formula & space group & theory & result \\
\hline
Pd$_{6}$Ga$_{2}$Al & P4$_{2}$/mnm & r²SCAN & d$_{NN}$(Pd–Al) 2.50 Å; d$_{NN}$(Pd–Ga) 2.59 Å \\
PdTeO4 & P21/c & r²SCAN & d$_{NN}$(Te–O) 1.88 Å; d$_{NN}$(Pd–O) 2.15 Å \\
Fr$_{2}$SiF$_{6}$ & Fm$\bar{3}$m & r²SCAN & d$_{NN}$(Si–F) 1.70 Å; d$_{NN}$(Fr–F) 3.26 Å \\
Ti$_{3}$IrCu$_{2}$ & Cmmm & r²SCAN & d$_{NN}$(Ti–Cu) 2.57 Å; d$_{NN}$(Ti–Ir) 2.65 Å \\
Mn3RuPt12 & P4/mmm & r²SCAN & d$_{NN}$(Mn–Pt) 2.75 Å; Pt–Pt nearest-neighbor distance 2.76 Å; d$_{NN}$(Ru–Pt) 2.77 Å \\
KAg$_{2}$Br$_{4}$ & C2/c & r²SCAN+rVV10 & d$_{NN}$(Ag–Br) 2.60 Å; d$_{NN}$(K–Br) 3.23 Å \\
K3Tl3CdI8 & R-3m & r²SCAN+rVV10 & d$_{NN}$(Cd–I) 3.04 Å; d$_{NN}$(K–I) 3.45 Å; d$_{NN}$(Tl–I) 3.47 Å \\
Hf$_{2}$Co$_{5}$B$_{4}$ & Fmmm & r²SCAN & d$_{NN}$(Co–B) 1.93 Å; d$_{NN}$(Hf–B) 2.68 Å \\
TiPt$_{6}$In & P4/mmm & r²SCAN & Pt–Pt nearest-neighbor distance 2.74 Å; d$_{NN}$(Ti–Pt) 2.74 Å; d$_{NN}$(Pt–In) 2.80 Å \\
CsBa2NpO5 & Immm & r²SCAN+U & d$_{NN}$(Np–O) 2.13 Å; d$_{NN}$(Ba–O) 2.61 Å; d$_{NN}$(Cs–O) 3.34 Å \\
Ca$_{2}$Pd(PO$_{4}$)$_{2}$ & C2/m & r²SCAN & d$_{NN}$(P–O) 1.51 Å; d$_{NN}$(Pd–O) 2.01 Å; d$_{NN}$(Ca–O) 2.35 Å \\
Ce$_{3}$Sb$_{2}$N$_{2}$ & C2/m & r²SCAN & d$_{NN}$(Ce–N) 2.27 Å; d$_{NN}$(Ce–Sb) 3.10 Å \\
C4H16Cl2N8NiS4 & I4 & r²SCAN+rVV10 & d$_{NN}$(N–H) 1.01 Å; d$_{NN}$(C–N) 1.33 Å; d$_{NN}$(C–S) 1.72 Å; d$_{NN}$(H–Cl) 2.31 Å; d$_{NN}$(Ni–Cl) 2.40 Å \\
Am1 Na1 Nb4 O12 & No. 139 & r²SCAN & d$_{NN}$(Nb–O) 1.92 Å; d$_{NN}$(Am–O) 2.61 Å; d$_{NN}$(Na–O) 2.69 Å \\
Mg$_{6}$In$_{8}$Ga & R$\bar{3}$ & r²SCAN & d$_{NN}$(Mg–Ga) 2.86 Å; d$_{NN}$(Mg–In) 2.97 Å \\
elpasolite Cs2KAlF6 & Fm-3m & r²SCAN & d$_{NN}$(Al–F) 1.83 Å; d$_{NN}$(K–F) 2.61 Å; d$_{NN}$(Cs–F) 3.16 Å \\
Ce$_{4}$AsP$_{3}$ & Pmmm & r²SCAN+rVV10 & d$_{NN}$(Ce–P) 2.94 Å; d$_{NN}$(Ce–As) 2.97 Å \\
MgTi$_{3}$Zn$_{4}$ & Pmmm & r²SCAN & d$_{NN}$(Ti–Zn) 2.71 Å; d$_{NN}$(Mg–Zn) 2.73 Å \\
Na$_{10}$O$_{3}$Br$_{4}$ & I4/mmm & r²SCAN & d$_{NN}$(Na–O) 2.25 Å; d$_{NN}$(Na–Br) 2.92 Å \\
PbBi$_{2}$TeO$_{8}$ & Cmmm & r²SCAN & d$_{NN}$(Te–O) 1.92 Å; d$_{NN}$(Pb–O) 2.05 Å; d$_{NN}$(Bi–O) 2.31 Å \\
FrRb4F5 & C2/m & r²SCAN & d$_{NN}$(Rb–F) 2.76 Å; d$_{NN}$(Fr–F) 2.98 Å \\
LiGaSi$_{2}$O$_{6}$ & P2$_{1}$/c & r²SCAN & d$_{NN}$(Si–O) 1.59 Å; d$_{NN}$(Ga–O) 1.89 Å; d$_{NN}$(Li–O) 2.04 Å \\
Ta3W2Cr & Cmmm & r²SCAN & d$_{NN}$(Ta–Cr) 2.70 Å; d$_{NN}$(Ta–W) 2.76 Å \\
MgMnAu$_{2}$O$_{6}$ & C2/c & r²SCAN+U & d$_{NN}$(Mn–O) 1.81 Å; d$_{NN}$(Au–O) 1.97 Å; d$_{NN}$(Mg–O) 2.05 Å \\
Ir$_{2}$In$_{2}$Ga & Ibam & r²SCAN & Ga–Ga nearest-neighbor distance 2.51 Å; d$_{NN}$(Ir–Ga) 2.52 Å; d$_{NN}$(Ir–In) 2.70 Å \\
Ba$_{5}$Zr$_{2}$N$_{6}$ & C2/c & r²SCAN & d$_{NN}$(Zr–N) 2.06 Å; d$_{NN}$(Ba–N) 2.60 Å \\
PtAg$_{2}$Au$_{6}$ & C2/m & r²SCAN & Au–Au nearest-neighbor distance 2.86 Å; Ag–Ag nearest-neighbor distance 2.87 Å; d$_{NN}$(Pt–Au) 2.87 Å \\
Cr$_{2}$NiRu & P4/mmm & r²SCAN & d$_{NN}$(Cr–Ni) 2.59 Å; d$_{NN}$(Cr–Ru) 2.59 Å \\
Na$_{2}$H$_{2}$Te & C2/c & r²SCAN & H–H nearest-neighbor distance 0.75 Å; d$_{NN}$(Na–H) 2.98 Å; d$_{NN}$(Na–Te) 3.18 Å \\
BeGeSb2 & I-42d & r²SCAN+rVV10 & d$_{NN}$(Be–Sb) 2.44 Å; d$_{NN}$(Ge–Sb) 2.64 Å \\
C$_{18}$H$_{14}$N$_{2}$ & Pc & r²SCAN+rVV10 & d$_{NN}$(H–N) 1.05 Å; d$_{NN}$(C–H) 1.08 Å; d$_{NN}$(C–N) 1.32 Å; C–C nearest-neighbor distance 1.37 Å \\
Sc2ZrNbO & P4/mmm & r²SCAN & d$_{NN}$(Sc–O) 2.17 Å; d$_{NN}$(Zr–O) 2.31 Å; d$_{NN}$(Zr–Nb) 3.07 Å \\